DFT results

Y4RhGa12 (space group Im-3m); r2SCAN; elastic constant (C11) 165 GPa; elastic constant (C12) 50.9 GPa; elastic constant (C44) 59.1 GPa
Al1 Cu1 Te2 (space group Pm); r²SCAN+rVV10; elastic constant (C11) 87.3 GPa; elastic constant (C12) 2.7 GPa; elastic constant (C13) 12.0 GPa; elastic constant (C22) 87.5 GPa; elastic constant (C23) 11.7 GPa; elastic constant (C33) 23.0 GPa